[r2SCAN+rVV10] 5-atom Ru cluster on bare CoSi2(111), ending in a Si-Co-Si trilayer, minimum-energy configuration found, non-reacted with the surface (remark: this method missed its lab check; the flat form isn't level): binding energy per atom against isolated adatoms (positive if bound) = -0.65 eV, energy to detach one atom as an isolated adatom = -1.65 eV, energy per atom relative to the bulk metal = 0.38 eV, binding energy per atom against free atoms (positive if bound) = 6.29 eV
[GGA-PBEsol] 3-atom aluminum cluster on the (0001) surface of ruthenium, minimum-energy configuration found, non-reacted with the surface (remark: the same calculation in r2SCAN+rVV10 missed its lab check): binding energy per atom against isolated adatoms (positive if bound) = 0.17 eV, energy to detach one atom as an isolated adatom = 0.51 eV, energy per atom relative to the bulk metal = -0.86 eV, binding energy per atom against free atoms (positive if bound) = 4.67 eV
[GGA-PBEsol] 6-atom palladium cluster on the (110) surface of tungsten, minimum-energy configuration found, non-reacted with the surface (remark: the same calculation in r2SCAN+rVV10 missed its lab check): binding energy per atom against isolated adatoms (positive if bound) = 0.15 eV, energy to detach one atom as an isolated adatom = 0.18 eV, energy per atom relative to the bulk metal = -0.73 eV, binding energy per atom against free atoms (positive if bound) = 5.17 eV, energy to split into adsorbed clusters of 4 and 2 atoms = 0.28 eV, energy to split into adsorbed clusters of 3 and 3 atoms = 0.28 eV
[GGA-PBEsol] Au_2 cluster on the clean TaC(100) surface, minimum-energy configuration found, non-reacted with the surface (remark: the same calculation in r2SCAN+rVV10 missed its lab check): binding energy per atom against isolated adatoms (positive if bound) = 0.10 eV, energy to detach one atom as an isolated adatom = 0.19 eV, energy per atom relative to the bulk metal = 0.81 eV, binding energy per atom against free atoms (positive if bound) = 2.92 eV
[rev-vdW-DF2] 3-atom aluminum nucleus on the surface of monolayer WS2, minimum-energy configuration found, non-reacted with the surface (remark: the same calculation in r2SCAN+rVV10 missed its lab check; the program warned about an electronic state): binding energy per atom against isolated adatoms (positive if bound) = 0.51 eV, energy to detach one atom as an isolated adatom = 1.01 eV, energy per atom relative to the bulk metal = 1.66 eV, binding energy per atom against free atoms (positive if bound) = 1.69 eV
[GGA-PBEsol] a 6-atom Ag cluster on hydroxylated α-Al2O3(0001), with 15.3 bridging OH per nm², lowest form found, unreacted with the surface (remark: the same calculation in r2SCAN+rVV10 missed its lab check; the flat form isn't level): binding energy per atom against isolated adatoms (positive if bound) = 1.38 eV, energy to detach one atom as an isolated adatom = 2.11 eV, energy per atom relative to the bulk metal = 1.26 eV, binding energy per atom against free atoms (positive if bound) = 1.83 eV, energy to split into adsorbed clusters of 4 and 2 atoms = 1.56 eV, energy to split into adsorbed clusters of 3 and 3 atoms = 2.56 eV
[GGA-PBEsol] Co5 cluster adsorbed on the bare (100) surface of distorted cubic TaN, minimum-energy configuration found, non-reacted with the surface (remark: the same calculation in r2SCAN+rVV10 missed its lab check; a soft, vacancy-free slab, unlike the real crystal): binding energy per atom against isolated adatoms (positive if bound) = 0.74 eV, energy to detach one atom as an isolated adatom = 1.18 eV, energy per atom relative to the bulk metal = 1.18 eV, binding energy per atom against free atoms (positive if bound) = 4.64 eV, energy to split into adsorbed clusters of 3 and 2 atoms = 1.31 eV
[GGA-PBEsol] Rh_3 cluster on the clean TiC(100) surface, minimum-energy configuration found, non-reacted with the surface (remark: the same calculation in r2SCAN+rVV10 missed its lab check; rests on an intact structure that is metastable against reacting with the surface): binding energy per atom against isolated adatoms (positive if bound) = 0.48 eV, energy to detach one atom as an isolated adatom = 0.64 eV, energy per atom relative to the bulk metal = 1.13 eV, binding energy per atom against free atoms (positive if bound) = 5.55 eV
[GGA-PBEsol] a 5-atom In cluster on Mo(110), lowest form found, unreacted with the surface (remark: the same calculation in r2SCAN+rVV10 missed its lab check; a larger cell may hold a lower, longer shape): binding energy per atom against isolated adatoms (positive if bound) = 0.22 eV, energy to detach one atom as an isolated adatom = 0.26 eV, binding energy per atom against free atoms (positive if bound) = 3.57 eV, energy to split into adsorbed clusters of 3 and 2 atoms = 0.37 eV
[GGA-PBEsol] a 2-atom W cluster on Si(111), with one H on each top Si atom, lowest form found, including any reaction with the surface (remark: the same calculation in r2SCAN+rVV10 missed its lab check; it reacts with the surface, and a lower structure may well be missing): binding energy per atom against isolated adatoms (positive if bound) = -0.20 eV, energy per atom relative to the bulk metal = 3.25 eV, binding energy per atom against free atoms (positive if bound) = 5.90 eV
[GGA-PBEsol] a 5-atom Ir cluster on a free monolayer of MoS2, with one top S in 16 missing, lowest form found, unreacted with the surface (remark: the same calculation in r2SCAN+rVV10 missed its lab check; each separated part has a vacancy of its own; rests on an intact structure that is metastable against reacting with the surface): binding energy per atom against isolated adatoms (positive if bound) = -0.02 eV, energy to detach one atom as an isolated adatom = -0.88 eV, energy to split into adsorbed clusters of 3 and 2 atoms = 0.04 eV
[RPBE] 5-atom tantalum cluster on the (0001) surface of titanium, minimum-energy configuration found, non-reacted with the surface (remark: the same calculation in r2SCAN+rVV10 missed its lab check; the slab's magnetism may be an artefact): binding energy per atom against isolated adatoms (positive if bound) = 1.07 eV, energy to detach one atom as an isolated adatom = 1.28 eV, energy per atom relative to the bulk metal = 0.88 eV, binding energy per atom against free atoms (positive if bound) = 6.59 eV, energy to split into adsorbed clusters of 3 and 2 atoms = 1.46 eV